SevenNet-l3i5 (machine-learned potential) predicts that Pd3Nb2O8 in P-1 has a shear modulus (Hill average) of 26.69 GPa, a Young's modulus (Hill average) of 70.08 GPa, a Poisson's ratio (Hill average) of 0.313, a longitudinal speed of sound in a polycrystal of 4.079 km/s, a transverse speed of sound in a polycrystal of 2.129 km/s and an elastic Debye temperature of 296.2 K.

PET-OMat-S+D3(BJ) (machine-learned potential) gives YScIn2N4 in No. 139 a shear modulus (Hill average) of 110.4 GPa, a Young's modulus (Hill average) of 271.9 GPa, an elastic constant C11 of 309.5 GPa, an elastic constant C12 of 92.47 GPa, an elastic constant C13 of 104.4 GPa and an elastic constant C33 of 297.5 GPa.

PET-OMat-S (machine-learned potential) predicts that TiNb3C2N2 in No. 123 has a shear modulus (Hill average) of 148.9 GPa, a Young's modulus (Hill average) of 379.3 GPa, an elastic constant C11 of 570.0 GPa, an elastic constant C12 of 138.4 GPa, an elastic constant C13 of 128.5 GPa and an elastic constant C33 of 584.0 GPa.

PET-OMAD-S (machine-learned potential) predicts that Mg2CdZn2Te5 in I-4m2 has a shear modulus (Hill average) of 15.60 GPa, a Young's modulus (Hill average) of 41.43 GPa, an elastic constant C11 of 64.77 GPa, an elastic constant C12 of 20.71 GPa, an elastic constant C13 of 33.71 GPa and an elastic constant C33 of 55.04 GPa.

MACE-MPA-0 (machine-learned potential) predicts that MgScSi2 in No. 123 has a shear modulus (Hill average) of 44.91 GPa, a Young's modulus (Hill average) of 112.7 GPa, an elastic constant C11 of 110.9 GPa, an elastic constant C12 of 51.03 GPa, an elastic constant C13 of 52.96 GPa and an elastic constant C33 of 162.4 GPa.

rVV10 gives Pb2P2Te5 in No. 164 a shear modulus (Hill average) of 25.77 GPa, a Young's modulus (Hill average) of 64.38 GPa, an elastic constant C11 of 80.37 GPa, an elastic constant C12 of 20.43 GPa, an elastic constant C13 of 31.74 GPa and an elastic constant C33 of 57.50 GPa.

PET-OMat-S (machine-learned potential) gives HfZr3Ti2N6 in No. 164 a shear modulus (Hill average) of 138.5 GPa, a Young's modulus (Hill average) of 349.5 GPa, an elastic constant C11 of 414.2 GPa, an elastic constant C12 of 142.3 GPa, an elastic constant C13 of 171.4 GPa and an elastic constant C33 of 400.9 GPa.

MACE-MPA-0 (machine-learned potential) gives Be2ZnCdTe4 in Pm a shear modulus (Hill average) of 23.76 GPa, a Young's modulus (Hill average) of 61.76 GPa, a Poisson's ratio (Hill average) of 0.300, a longitudinal speed of sound in a polycrystal of 3.958 km/s, a transverse speed of sound in a polycrystal of 2.117 km/s and an elastic Debye temperature of 232.8 K.

DFT-PBEsol predicts that CsZnInBr5Cl in No. 1 has a shear modulus (Hill average) of 6.06 GPa, a Young's modulus (Hill average) of 16.09 GPa, a highest zone-centre vibration of the computed cell of 237.5 cm⁻¹, an energy of mixing from CsZnInCl6 and CsZnInBr6 in the P312 structure of -0.087 meV/atom, a Poisson's ratio (Hill average) of 0.329 and a longitudinal speed of sound in a polycrystal of 2.465 km/s.

PET-OMAD-S (machine-learned potential) predicts that zincblende MgTe has a shear modulus (Hill average) of 8.99 GPa, a Young's modulus (Hill average) of 25.11 GPa, an elastic constant C11 of 46.70 GPa, an elastic constant C12 of 37.41 GPa, an elastic constant C44 of 13.96 GPa and a Poisson's ratio (Hill average) of 0.397.

PET-OMAD-S (machine-learned potential) gives SrCa2Se3 in P-3m1 a shear modulus (Hill average) of 30.63 GPa, a Young's modulus (Hill average) of 75.75 GPa, an elastic constant C11 of 86.27 GPa, an elastic constant C12 of 25.21 GPa, an elastic constant C13 of 32.16 GPa and an elastic constant C33 of 79.66 GPa.

PET-OMat-S (machine-learned potential) predicts that ordered Zr1.5Ti0.5BiSb in No. 156 has a shear modulus (Hill average) of 34.84 GPa, a Young's modulus (Hill average) of 91.38 GPa, an elastic constant C11 of 107.6 GPa, an elastic constant C12 of 59.71 GPa, an elastic constant C13 of 71.90 GPa and an elastic constant C33 of 106.5 GPa.

DFT-r2SCAN gives ordered Na1.5Li0.5ZnGeSe4 in No. 1 a shear modulus (Hill average) of 10.55 GPa, a Young's modulus (Hill average) of 28.49 GPa, a highest zone-centre vibration of the computed cell of 324.3 cm⁻¹, a Poisson's ratio (Hill average) of 0.350, a longitudinal speed of sound in a polycrystal of 3.444 km/s and a transverse speed of sound in a polycrystal of 1.652 km/s.

PET-OMat-S (machine-learned potential) predicts that NbAl7 in Fm-3m has a shear modulus (Hill average) of 28.72 GPa, a Young's modulus (Hill average) of 77.75 GPa, an elastic constant C11 of 128.7 GPa, an elastic constant C12 of 68.33 GPa, an elastic constant C44 of 27.78 GPa and a Poisson's ratio (Hill average) of 0.353.

MACE-MPA-0 (machine-learned potential) predicts that Y2ZnNiB2N2 in No. 115 has a shear modulus (Hill average) of 92.78 GPa, a Young's modulus (Hill average) of 234.6 GPa, an elastic constant C11 of 267.9 GPa, an elastic constant C12 of 128.6 GPa, an elastic constant C13 of 99.36 GPa and an elastic constant C33 of 300.6 GPa.

SevenNet-0 (machine-learned potential) predicts that Sr2CaZn3 in No. 123 has a shear modulus (Hill average) of 13.29 GPa, a Young's modulus (Hill average) of 33.97 GPa, an elastic constant C11 of 42.31 GPa, an elastic constant C12 of 14.46 GPa, an elastic constant C13 of 18.10 GPa and an elastic constant C33 of 43.71 GPa.

DFT-PBEsol gives AgPdAu6 in No. 139 a shear modulus (Hill average) of 29.67 GPa, a Young's modulus (Hill average) of 84.17 GPa, an elastic constant C11 of 194.7 GPa, an elastic constant C12 of 157.2 GPa, an elastic constant C13 of 162.1 GPa and an elastic constant C33 of 192.4 GPa.

PET-MAD-S 1.6 (machine-learned potential) gives ordered In0.5Al0.5BN2 in No. 6 a shear modulus (Hill average) of 105.4 GPa, a Young's modulus (Hill average) of 276.3 GPa, a Poisson's ratio (Hill average) of 0.311, a longitudinal speed of sound in a polycrystal of 8.716 km/s, a transverse speed of sound in a polycrystal of 4.569 km/s and an elastic Debye temperature of 730.9 K.

PET-OMat-S (machine-learned potential) gives AgPdSn in No. 44 a shear modulus (Hill average) of 16.17 GPa, a Young's modulus (Hill average) of 45.82 GPa, a Poisson's ratio (Hill average) of 0.417, a longitudinal speed of sound in a polycrystal of 3.388 km/s, a transverse speed of sound in a polycrystal of 1.279 km/s and an elastic Debye temperature of 162.9 K.

PET-MAD-S 1.6 (machine-learned potential) gives MgScTi2N in No. 123 a shear modulus (Hill average) of 59.60 GPa, a Young's modulus (Hill average) of 152.7 GPa, an elastic constant C11 of 192.0 GPa, an elastic constant C12 of 109.6 GPa, an elastic constant C13 of 72.02 GPa and an elastic constant C33 of 164.6 GPa.

PET-OMat-S (machine-learned potential) gives NaBa2AgBr6 in No. 146 a shear modulus (Hill average) of 3.86 GPa, a Young's modulus (Hill average) of 10.73 GPa, an elastic constant C11 of 23.86 GPa, an elastic constant C12 of 17.40 GPa, an elastic constant C13 of 12.96 GPa and an elastic constant C33 of 17.21 GPa.

rVV10 gives KVOBr3Cl in No. 1 a shear modulus (Hill average) of 10.53 GPa, a Young's modulus (Hill average) of 26.32 GPa, a Poisson's ratio (Hill average) of 0.249, a longitudinal speed of sound in a polycrystal of 2.964 km/s and a transverse speed of sound in a polycrystal of 1.713 km/s.

PET-OMat-S (machine-learned potential) predicts that BeZn4Se3Te2 in No. 44 has a shear modulus (Hill average) of 27.78 GPa, a Young's modulus (Hill average) of 70.85 GPa, a Poisson's ratio (Hill average) of 0.275, a longitudinal speed of sound in a polycrystal of 4.169 km/s, a transverse speed of sound in a polycrystal of 2.322 km/s and an elastic Debye temperature of 264.8 K.

PET-OMAD-S (machine-learned potential) gives LaScCu2 in Fm-3m a shear modulus (Hill average) of 10.04 GPa, a Young's modulus (Hill average) of 28.77 GPa, an elastic constant C11 of 88.01 GPa, an elastic constant C12 of 63.32 GPa, an elastic constant C44 of 8.74 GPa and a Poisson's ratio (Hill average) of 0.433.

PET-MAD-S 1.6 (machine-learned potential) gives B3NP2 in No. 44 a shear modulus (Hill average) of 184.7 GPa, a Young's modulus (Hill average) of 424.8 GPa, a Poisson's ratio (Hill average) of 0.150, a Vickers hardness (empirical estimate) of 27.88 GPa, a longitudinal speed of sound in a polycrystal of 12.01 km/s and a transverse speed of sound in a polycrystal of 7.703 km/s.

Stillinger-Weber (force field) predicts that Hg5Zn2Se7 in No. 119 has a shear modulus (Hill average) of 20.45 GPa, a Young's modulus (Hill average) of 54.62 GPa, an elastic constant C11 of 89.28 GPa, an elastic constant C12 of 34.94 GPa, an elastic constant C13 of 43.42 GPa and an elastic constant C33 of 75.64 GPa.

SevenNet-0 (machine-learned potential) gives Ti2CAs in No. 160 a shear modulus (Hill average) of 56.44 GPa, a Young's modulus (Hill average) of 151.0 GPa, an energy relative to the P63/mmc structure of 11.74 meV/atom, a Poisson's ratio (Hill average) of 0.338, a longitudinal speed of sound in a polycrystal of 6.406 km/s and a transverse speed of sound in a polycrystal of 3.171 km/s.

PET-MAD-S 1.6+D3(BJ) (machine-learned potential) predicts that ordered Rb0.5Na0.5MgP in No. 99 has a shear modulus (Hill average) of 18.76 GPa, a Young's modulus (Hill average) of 45.68 GPa, an elastic constant C11 of 84.79 GPa, an elastic constant C12 of 4.87 GPa, an elastic constant C13 of 15.90 GPa and an elastic constant C33 of 26.94 GPa.

PET-OMAD-S (machine-learned potential) gives CsInO2 in No. 166 a shear modulus (Hill average) of 44.16 GPa, a Young's modulus (Hill average) of 114.0 GPa, an elastic constant C11 of 174.3 GPa, an elastic constant C12 of 70.04 GPa, an elastic constant C13 of 42.46 GPa and an elastic constant C33 of 160.9 GPa.

N12 predicts that In2Al5As4Sb3 in R3m has a shear modulus (Hill average) of 31.42 GPa, a Young's modulus (Hill average) of 79.86 GPa, an elastic constant C11 of 103.4 GPa, an elastic constant C12 of 37.41 GPa, an elastic constant C13 of 31.10 GPa and an elastic constant C33 of 117.3 GPa.

PET-MAD-S 1.6 (machine-learned potential) predicts that RaAgSF in P4/nmm has a shear modulus (Hill average) of 18.01 GPa, a Young's modulus (Hill average) of 48.16 GPa, an elastic constant C11 of 86.31 GPa, an elastic constant C12 of 27.26 GPa, an elastic constant C13 of 39.62 GPa and an elastic constant C33 of 60.73 GPa.

EAM (force field) gives Au5Ni in No. 123 a shear modulus (Hill average) of 31.44 GPa, a Young's modulus (Hill average) of 88.54 GPa, an elastic constant C11 of 213.5 GPa, an elastic constant C12 of 124.2 GPa, an elastic constant C13 of 149.9 GPa and an elastic constant C33 of 171.6 GPa.